{"compound": "Sb₂Te₅", "space_group": "C2/m, #12", "system": "atomically thin sheet, 2-layer", "method": "HISS+SOC", "ionization potential [eV]": 5.34}
{"compound": "BiSb₃Se₆", "space_group": "P2₁/m, #11", "system": "(010) face, 8.0 Å thick film", "method": "DFT-PBEsol", "ionization potential [eV]": 5.24}